DFT results

Formula & Symmetry & Theory & Result \\
\hline
Cu1 O8 S2 Zn1 & P2_1/c, no. 14 & r²SCAN+U & mean Bader basin volume (Cu) 10.0 Å³; mean Bader basin volume (Zn) 8.7 Å³; mean Bader basin volume (S) 3.4 Å³; mean Bader basin volume (O) 13.9 Å³ \\
LiCa7Ge3H3 & Pnma & HSE06 & calculated least direct gap 1.24 eV; calculated band gap with spin-orbit coupling 1.23 eV \\
B3 Ba3 O9 Rh1 & R-3, no. 148 & r2SCAN & bulk over shear modulus 2.21; longitudinal sound speed 5.31 km/s; transverse sound speed 2.82 km/s; mean sound speed 3.15 km/s; Debye temperature 397 K; minimum lattice thermal conductivity 1.1 W/(m K) \\
CaH4P2O8 & P-1 & r2SCAN & hole mass (at 3° from [10−1]) 19 m_e; hole mass (at 25° from [101]) 28 m_e \\
C11H11ClN2O3 & P-1, no. 2 & r²SCAN+rVV10 & hole mass (at 9° from b) 12 m_e; hole mass (at 20° from [10−1]) 18 m_e; hole mass (at 16° from [1−11]) 32 m_e \\
Cl8 In1 Sn2 V1 & P-1, no. 2 & HSE06 & calculated least direct gap 2.24 eV; calculated band gap with spin-orbit coupling 2.18 eV \\
La2CuAu4Ga3 & P-4m2 & r2SCAN & volume 20.6 Å³/atom \\
Ga1 In2 Se4 Tl1 & I222, no. 23 & r²SCAN+rVV10 & electron mass (along a) 0.32 m_e; electron mass (along c) 0.46 m_e; electron mass (along b) 0.50 m_e \\
CsKZnCl4 & P21/m & HSE06 & calculated least direct gap 6.07 eV; calculated band gap with spin-orbit coupling 6.07 eV \\
Ba2 Gd1 Np1 O6 & Fm-3m, no. 225 & r²SCAN+U & formation energy -3.41 eV/atom \\
Ba4YRu3O12 & Cm & r2SCAN & electrons per atom (filled shells, O 2p) 5.0; band centre from the valence band top (filled shells, O 2p) -3.66 eV \\
Ag2 S6 Sc2 Sn1 & C2/m, no. 12 & r2SCAN & formation energy -1.15 eV/atom \\
Bi2 La1 Rh2 & P4/nmm, no. 129 & r2SCAN & electrons per atom (filled shells, Bi 6s) 1.6; band centre from the Fermi level (filled shells, Bi 6s) -11.54 eV; electrons per atom (filled shells, Bi 6p) 3.2; band centre from the Fermi level (filled shells, Bi 6p) -3.56 eV \\
AgC4O2Br2 & P21/c & r²SCAN+rVV10 & mean Bader charge (Ag) 0.66 e; mean Bader charge (C) 0.45 e; mean Bader charge (O) -1.22 e; mean Bader charge (Br) -0.01 e \\
Fe1 Ge2 Mg1 O6 & P2_1/c, no. 14 & HSE06 & sizes of the largest moments within atomic spheres (Fe) 3.44 μB \\
Cr2 F12 Zn1 & P-1, no. 2 & r²SCAN+U+rVV10 shifted to the HSE06 gap & refractive index at long wavelengths 1.82; electronic permittivity 3.31; refractive index at 589 nm 1.89; birefringence at long wavelengths 0.065; birefringence at 589 nm 0.074; Abbe number 11 \\
B2 Ga1 Mg2 Rh5 & P4/mbm, no. 127 & r2SCAN & reflectance (450 nm) 46 %; reflectance (550 nm) 47 %; reflectance (633 nm) 48 %; reflectance (650 nm) 48 % \\
CoPd2O6 & P-31m & r²SCAN+U+rVV10 & gap slope with pressure -39.6 meV/GPa; calculated gap slope with log volume 1.83 eV; calculated least direct gap slope with log volume 1.89 eV; log moment slope with log volume 0.44; hydrostatic bulk modulus 46.3 GPa \\
monoclinic NaVO(PO4) & - & r²SCAN+U & bulk over shear modulus 1.65; longitudinal sound speed 7.18 km/s; transverse sound speed 4.16 km/s; mean sound speed 4.62 km/s; Debye temperature 618 K; minimum lattice thermal conductivity 1.7 W/(m K) \\
Cu1 Pd1 Zn1 & P2_1/m, no. 11 & r2SCAN & interband ε2 (0.5 eV) 33; interband ε2 (0.75 eV) 17; interband ε2 (1 eV) 9.3; interband ε2 (1.25 eV) 8.7; interband ε2 (1.5 eV) 9.9; interband ε2 (2 eV) 13 \\
Co5 Sc2 Si2 Ti1 & P4/mbm, no. 127 & r2SCAN & mean Bader charge (Sc) 1.58 e; mean Bader charge (Ti) 1.34 e; mean Bader charge (Co) -0.88 e; mean Bader charge (Si) -0.04 e \\
Bi1 Zr2 & C2/m, no. 12 & r2SCAN & absorption of a small sphere in water (400 to 700 nm) 11 μm²/μm³; absorption of a small sphere in water (700 to 1350 nm) 3.7 μm²/μm³ \\
CsCuCdCl6 & P312 & r²SCAN+rVV10 shifted to the HSE06 gap & refractive index at 589 nm (across c) 2.42; refractive index at 589 nm (along c) 2.35 \\
C15H15Hf & P6_3/m, no. 176 & r²SCAN+rVV10 & calculated least direct gap 2.56 eV; calculated band gap with spin-orbit coupling 1.47 eV \\